First-principles data

According to HSE06, the Cd2HgO3(010) surface (Imm2) (16.2 Å slab) (remark: doubtful: it includes the strain energy of another functional's geometry) has a surface energy of 0.76 J/m2.